Calculated properties

crystal; symmetry; system; method; remark; result; observed
As2 Mg4 S1; P4/mmm; -; PBE; -; formation energy -0.55 eV/atom; -
Cu6SeS5; Cm; -2.4% biaxial strain in the (010) plane, other dimensions held; PBEsol; -; "density of states within about 0.4 eV of the Fermi level 0.336 states/eV per atom; energy relative to the unstrained cell 14.97 meV/atom"; -
GaAlSb2; P-4m2; -; PET-OMAD-S+D3(BJ) (machine-learned potential); -; "shear modulus (Hill average) 27.89 GPa; Young's modulus (Hill average) 71.51 GPa; elastic constant C11 98.15 GPa; elastic constant C12 23.32 GPa; elastic constant C13 42.70 GPa; elastic constant C33 78.75 GPa"; -
Mo1 Se4 Sn1; P-3m1; -; PBE+D3(BJ); -; formation energy -0.29 eV/atom; -
beta-silicon nitride; P63/m; uniaxial strain ∥ [1-100]: -3%; CHGNet 0.3.0 (machine-learned potential); -; "energy relative to the unstrained cell 6.676 meV/atom; uniaxial stress, positive in tension -6.579 GPa"; -
Ag3 Cd1 Sn1 Zn3; Pmm2; -; PBE; doubtful: the k-mesh, or the interpolation on it, may be too coarse; density of states within about 0.2 eV of the Fermi level 0.301 states/eV per atom; -
LiBiO3 (lithium bismuthate); R-3c; -; SevenNet-0 (machine-learned potential); -; "shear modulus (Hill average) 51.38 GPa; Young's modulus (Hill average) 131.3 GPa; elastic constant C11 178.2 GPa; elastic constant C12 73.47 GPa; elastic constant C13 66.37 GPa; elastic constant C33 129.6 GPa"; -
Ge2 N4 Sn1; P21/m; -; MACE-MPA-0 (machine-learned potential); -; volume 14.1 Å³/atom; -
cubic perovskite KMnF3; Pm-3m; -; PBEsol; -; "density 3.471 g/cm³; mean distance to the nearest neighbour 2.255 Å; lattice constant a 4.165 Å; mean distance from the K site to its 12 nearest neighbours 2.945 Å"; density 3.395 g/cm³ (perovskite, pycnometry), a = 4.19 Å (perovskite, 298 K, cubic or pseudocubic cell)
Br3 Cs1 I3 Rb1 Sn1; C2; -; rSCAN; doubtful: it includes the strain energy of another functional's geometry; formation energy -1.34 eV/atom; -
Mo1 S1 Se1; P63mc; (0001) biaxial strain, ε = +1.5%; HSE06@PBE; -; computed smallest direct gap 1.906 eV; -
SrGeCrNbO6; F-43m; on the lattice of SrSnCrNbO6; PBE; -; magnetic moment 0.30 μB/atom; -